{"compound": "adsorbate-free Ru(10-10) surface", "system": "ordered monolayer of the carboxylic acid C9H18O2 (R-COOH → RCOO* + ½ H2, R = octyl), surface density 4.36 molecules per nm², 1 in each cell", "method": "rev-vdW-DF2", "remark": "this kind of calculation missed its lab check", "monolayer thickness (top atom of the uncoated surface to top atom of the molecules, excluding H) [angstrom]": 10.5}
{"compound": "adsorbate-free Rh(111) surface", "system": "ordered monolayer of the amine C18H39N (R-NH2 → RNH2*, R = octadecyl), surface density 5.36 molecules per nm², 1 in each cell", "method": "rev-vdW-DF2", "remark": "this kind of calculation missed its lab check", "monolayer thickness (top atom of the uncoated surface to top atom of the molecules, excluding H) [angstrom]": 25.0}
{"compound": "pristine (110) surface of rutile SnO2", "system": "ordered monolayer of the phosphonic acid C4H11O3P (R-PO(OH)2 → RPO3H* + H*, R = butyl, H* on a surface anion), surface density 4.66 molecules per nm², 2 in each cell", "method": "rev-vdW-DF2", "remark": "this kind of calculation missed its lab check; sensitive to the slab's thickness; not every molecule is bonded to the surface; protons moved, so the layer isn't quite the equation's product", "monolayer thickness (top atom of the uncoated surface to top atom of the molecules, excluding H) [angstrom]": 6.8}
{"compound": "bare tetragonal SrTiO3(001), TiO2-ended", "system": "ordered monolayer of the thiol C4H10S (R-SH → RS* + H*, R = butyl, H* on a surface anion), surface density 4.95 molecules per nm², 3 in each cell", "method": "rev-vdW-DF2", "remark": "this kind of calculation missed its lab check; protons moved, so the layer isn't quite the equation's product", "monolayer thickness (top atom of the uncoated surface to top atom of the molecules, excluding H) [angstrom]": 6.8}
{"compound": "adsorbate-free Ni(111) surface", "system": "ordered monolayer of the alkyne C12H5F17 (R-C≡CH → RCC* + ½ H2, R = 1H,1H,2H,2H-perfluorodecyl), surface density 2.75 molecules per nm², 1 in each cell", "method": "rev-vdW-DF2", "remark": "this kind of calculation missed its lab check", "monolayer thickness (top atom of the uncoated surface to top atom of the molecules, excluding H) [angstrom]": 12.4}
{"compound": "bare monoclinic ZrO2(-111)", "system": "ordered monolayer of the phosphonic acid C6H6F9O3P (R-PO(OH)2 → RPO3H* + H*, R = 1H,1H,2H,2H-perfluorohexyl, H* on a surface anion), 2.25 molecules per nm², 1 per cell", "method": "rev-vdW-DF2", "remark": "this kind of calculation missed its lab check; protons moved, so the layer isn't quite the equation's product", "monolayer thickness (top atom of the uncoated surface to top atom of the molecules, excluding H) [angstrom]": 6.9}